Simulation summary

| Crystal | Space group | Case | Method | Remark | Result | measured |
|---|---|---|---|---|---|---|
| In2Al3Sb5(100) surface | Imm2 | 8.9 Å thin film | DFT (PBEsol) | - | E_vac − E_CBM 4.04 eV | - |
| BaIrO3 | P63mc | - | DFT (r2SCAN) | - | unit cell dimension a 5.774 Å; c-axis length 5.157 Å; calculated density 8.422 g/cc; mean nearest-neighbor separation 2.192 Å; average distance d_avg from Ba to the 9 nearest atoms 2.884 Å | BaIrO3 (5H, C2/m): density = 9.08 g/cm³ (crystallographic density) |
| Tl3Cd2I7 | Pbam | - | hybrid DFT (HSE06) | - | computed lowest direct band-gap energy E_dir 2.594 eV | - |
| CoAgCu4 | P4mm | - | r²SCAN+rVV10 | - | DOS within ~0.2 eV of E_F 0.422 states/eV per atom; spin polarisation near the Fermi level -34.28 %; maximum site-projected spin moment 1.925 Bohr magnetons | - |
| Mg3RhAl3Si2 | P31m | neutral Mg antisite on the Al site, 54 atoms per supercell, pure elements as reference | SCAN | doubtful: it includes the strain energy of another functional's geometry | E_f 0.59 eV | - |
| Ti2Pt | I4/mmm | - | PBEsol+DMFT | - | maximum long-time d-shell magnetic moment in the paramagnetic phase 0.059 Bohr magnetons; largest unscreened (instantaneous) d-shell local moment 1.632 Bohr magnetons | - |
| Cu2SnP2(11-20) surface | P-3m1 | 7.6 Å thin film | hybrid DFT (HSE06) | doubtful: it includes the strain energy of another functional's geometry | specific surface energy 0.65 J/m^2 | - |
| La6NSe3S2 | C2/m | (010) surface, 6.1 Å film | r²SCAN+D4+SOC | doubtful: it includes the strain energy of another functional's geometry | specific surface energy 1.04 J/m^2 | - |
| Ba2TaRuO6 | P4/mmm | O-site N (next to 2 Ta), 1 in every 24 substituted | DFT (PBEsol) | doubtful | substitution energy E_sub 3.34 eV | - |
| FrZnAs(11-20) surface | P-6m2 | 4.2 Å thin film | hybrid DFT (HSE06) | - | computed lowest direct band-gap energy E_dir 1.621 eV | - |
| L10 FeNi(110) surface | P4/mmm | 8.7 Å thin film | WC | - | specific surface energy 3.04 J/m^2 | - |
| La3NiAl5 | P31m | Al-site Ge (9-fold site), 1 in every 15 substituted | DFT (r2SCAN) | - | unit cell dimension a 7.273 Å; c-axis length 4.489 Å; ⟨d_NN⟩ (dopant site, 9-fold coordination) 3.071 Å; volumetric strain based on volume per atom -0.399 % | - |
| SrAg2Te2 | I4/mmm | - | DFT (PBEsol) | doubtful: it relaxed to a cell whose proportions differ from the given one's by over 8% | arithmetic mean of the Voigt and Reuss shear moduli 15.36 GPa; E_Hill 41.79 GPa; Poisson's ratio (Hill) 0.360; speed of sound (longitudinal, polycrystalline) 3.170 km s⁻¹; S-wave velocity of the polycrystalline material 1.481 km s⁻¹; elastic-constant Debye temperature T_D 166.6 K | - |
| Fr2Pd3Te4(110) surface | Fmmm | 6.0 Å thin film | DFT (r2SCAN) | doubtful: the gap is so narrow that the bands may be crossed or inverted | computed lowest direct band-gap energy E_dir 0.172 eV | - |
| HfTiV2O8 | Cmmm | - | r²SCAN+rVV10 | doubtful: it includes the strain energy of another functional's geometry | formation energy from the elements -3.09 eV per atom | - |
| Ti4TaRu5(101) surface | P4/mmm | 12.0 Å thin film | DFT (r2SCAN) | - | computed band gap 0.00 eV | - |
| ZnSb2 | P21/c | (100) surface, 9.8 Å film | PET-OMat-S (machine-learned potential) | - | specific surface energy 0.19 J/m^2 | - |
| CaLa4Au5 | P4/mmm | (101) surface, 10.8 Å film | hybrid DFT (HSE06) | - | DOS within ~0.2 eV of E_F 0.631 states/eV per atom | - |
| Nb2NiPt | C2/m | - | PET-OMat-S (machine-learned potential) | - | formation energy from the elements -0.37 eV per atom | - |
| TiVMo2O6 | R3 | Ti-site Hf, 1 in every 4 substituted | DFT (r2SCAN) | doubtful: the cells may differ in a second way, such as a distortion that only some of them made, so their differences needn't come from the stated change | DOS within ~0.4 eV of E_F 0.152 states/eV per atom; spin polarisation near the Fermi level 13.57 % | - |
| YbZnSn | P63mc | (10-10) surface, 15.9 Å film | DFT (r2SCAN) | - | vacuum work function 4.53 eV | - |
| Pt5Se9Te | P1 | - | hybrid DFT (HSE06) | - | DOS within ~0.4 eV of E_F 0.181 states/eV per atom | - |
| LiFeSn2O6 | C2/c | Fe-site Ru, 1 in every 4 substituted | r²SCAN+rVV10 | not the ground state | computed largest gap near E_F 0.543 eV; computed highest occupied to lowest unoccupied eigenvalue gap 0.484 eV | - |
| Ba2Sr2PbGeS8 | Pm | - | hybrid DFT (HSE06) | doubtful: it includes the strain energy of another functional's geometry | ΔE_mix vs. P21/m BaSrGeS4 and P21/m BaSrPbS4 9.700 meV atom⁻¹ | - |
| Ag3In4Sn | P3m1 | neutral N interstitial, 32-atom cell, from the pure elements | DFT (r2SCAN) | - | E_f 1.47 eV | - |
| RhIn2 | I4/mcm | neutral B interstitial, 24-atom cell, Rh-rich growth conditions | DFT (r2SCAN) | - | E_f 1.97 eV | - |
| PtPd8Sn2 | - | (001)-oriented film, about 12 Å thick, orientation given in the ordered crystal's axes, with nickel in place of the outermost palladium | DFT (PBEsol) | - | net spin moment 0.12 μ_B/atom | - |
| SrReO3 | C2/m | - | DFT (PBEsol) | - | elastic-constant Debye temperature T_D 322.6 K | - |
| TiIr3 | P63/mmc | Ti-site Nb, 1 in every 6 substituted | DFT (PBEsol) | - | substitution energy E_sub 0.17 eV | - |
| MgIn2P2(10-10) surface | P63/mmc | 13.6 Å thin film | hybrid DFT (HSE06) | - | computed band gap 0.00 eV | - |
| In5GaP5Sb | Pmm2 | neutral In vacancy defect (site 5 of 5), 24 atoms per supercell, pure elements as reference | MS1 | doubtful: it includes the strain energy of another functional's geometry | E_f 4.20 eV | - |
| HfZrAg(110) surface | I4mm | 6.8 Å thin film | r²SCAN+SOC | - | DOS within ~0.2 eV of E_F 1.419 states/eV per atom | - |